According to r²SCAN, La6Rh3Cu (space group P21/m) has a distance between the nearest lanthanum and rhodium atoms of 2.80 angstrom and a distance between the nearest lanthanum and copper atoms of 3.11 angstrom.
At the r²SCAN level, Sc2MgHfAs4 (space group P2/m) shows a distance between the nearest hafnium and arsenic atoms of 2.71 angstrom, a distance between the nearest scandium and arsenic atoms of 2.72 angstrom and a distance between the nearest magnesium and arsenic atoms of 2.74 angstrom.